First-principles data

crystal & symmetry & system & functional & remark & result \\
\hline
MnSn2 & I4/mcm & Ru substituting for Mn, 12.5% Ru & PBEsol+DMFT & - & largest lasting moment of a d shell in the paramagnet 2.729 μB; largest instantaneous moment of a d shell 3.073 μB \\
(010)-oriented V$_2$AlTiC$_4$ surface & C2/m & 4.4 Å thick film & PBEsol & doubtful: the cells may differ in a second way, such as a distortion that only some of them made, so their differences needn't come from the stated change & density of states within about 0.2 eV of the Fermi level 0.422 states/eV per atom \\
(001)-oriented Sn$_2$AuLi$_2$ surface & I4$_1$/amd & 14.7 Å thick film & HSE06 & - & work function 3.90 eV \\
(10-10)-oriented FeMnAs surface & P-62m & 5.4 Å thick film & r2SCAN+rVV10 & - & work function 4.41 eV \\
Sb$_3$Te$_2$Se$_2$ & C2/m & substitutional S on the Te site (S$_{\mathrm{Te}}$), 25% S-doped & mTASK & - & density of states within about 0.4 eV of the Fermi level 0.285 states/eV per atom \\
TaAg2Pt2 & Cm & - & HSE06 & - & calculated band gap 0.00 eV \\
UB$_2$O$_6$ & - & 2D sheet & HISS & - & ionization energy 10.11 eV \\
Cd8Zn2S2Te5Se3 & C2 & - & LDA & doubtful: it includes the strain energy of another functional's geometry & energy of mixing from Cd4ZnSTe4 and Cd4ZnSSe4 in the Imm2 structure 4.649 meV/atom \\
PtNbSeSTe$_2$ & - & 2D sheet & WC & doubtful: it includes the strain energy of another functional's geometry & energy of mixing from NbPtSe2Te2 and NbPtS2Te2 as such sheets 3.700 meV/atom \\
TiV3O8 & Pm & neutral O vacancy (site 4 of 8), 24-atom cell & r2SCAN & - & mean outward shift of the defect site's first shell of neighbours 0.161 Å; largest shift of a host atom 0.389 Å \\
Ge$_{11}$Si & R3 & neutral Ge-site vacancy (V$_{\mathrm{Ge}}$) (site 3 of 7), 48-site supercell & r2SCAN & - & mean outward shift of the defect site's first shell of neighbours -0.316 Å; largest shift of a host atom 0.347 Å \\
NbCo5 & C2/c & Ru substituting for Co (next to 10 Co and 2 Nb), 1 in 30 & PBEsol & - & substitution energy 0.10 eV \\
(11-20)-oriented InZr$_4$SiC$_2$ surface & P-6m2 & 8.3 Å thick film & PBEsol & - & surface energy 2.11 J/m² \\
LaScO3 & P21/m & (001) surface, 19.2 Å film & r2SCAN+rVV10 & - & surface energy 0.82 J/m² \\
Pt$_2$Se$_3$Te & P2/m & substitutional Bi on the Te site (Bi$_{\mathrm{Te}}$), site fraction 1/4 & r2SCAN+rVV10 & - & lattice constant a 6.623 Å; lattice constant b 3.822 Å; lattice constant c 10.41 Å; mean distance from the doped site to its 3 nearest neighbours 2.737 Å; change in volume per atom -0.252 % \\
Bi$_2$Ba$_2$O$_2$Se$_3$ & C2/m & substitutional Ge on the Bi site (Ge$_{\mathrm{Bi}}$), site fraction 1/6 & HSE06 & doubtful: it includes the strain energy of another functional's geometry & substitution energy 0.90 eV \\
MnHfO$_4$ & P2/c & neutral Mn-site vacancy (V$_{\mathrm{Mn}}$), 24-site supercell & r2SCAN & not the ground state; doubtful & net spin moment of the cell 5 μB; largest spin moment on one atom 2.484 μB \\
Ir$_2$YSi$_2$ & P4/nmm & neutral Si-site vacancy (V$_{\mathrm{Si}}$) (5-fold site), 30-site supercell & PBEsol & - & density of states within about 0.4 eV of the Fermi level 0.512 states/eV per atom \\
Cu$_3$La$_2$Si & P6$_3$/mmc & - & vdW-DF3-opt1 & doubtful: it includes the strain energy of another functional's geometry & formation energy -0.33 eV per atom \\
Fe2CoNi4 & R3m & - & MEAM (force field) & - & lowest optical phonon at the zone centre (negative if imaginary) 57.34 cm⁻¹ \\
(10-10)-oriented MoHf$_5$N$_6$ surface & P-62m & 13.8 Å thick film & r2SCAN & - & surface energy 2.64 J/m² \\
(101)-oriented GaRu$_4$Y$_5$ surface & P4/mmm & 13.3 Å thick film & r2SCAN+SOC & doubtful & density of states within about 0.2 eV of the Fermi level 0.617 states/eV per atom \\
AlMn$_5$Nb$_4$ & P4/mmm & - & PBEsol & - & lowest optical phonon at the zone centre (negative if imaginary) 61.36 cm⁻¹ \\
Pd$_2$TiHfGe$_4$ & P4mm & - & PBEsol & - & density of states within about 0.4 eV of the Fermi level 0.554 states/eV per atom \\